formula	case	functional	remark	⁷¹Ga quadrupolar coupling constant C_Q [MHz]	quadrupolar asymmetry parameter ηQ
low-density amorphous structure of InGaZnO4 at 5.53 grams per cubic centimetre	Ga atom (bonded to 4 O at 1.77 to 1.88 Å), sample 7, generated by quenching, no defect introduced	r2SCAN meta-GGA	such values missed their lab check; a learned potential made the glass	-24.4	0.50